Mn2Fe2AlB4 in Immm, double counting: fixed, bands: r2scan, kelvin: 600 | r2SCAN+DMFT at 600 K with a fixed double counting | magnetic ions' share of the states at the poorer edge of the gap by DMFT, taken as 0 if there is no gap or a wide band sets it: 0.00 %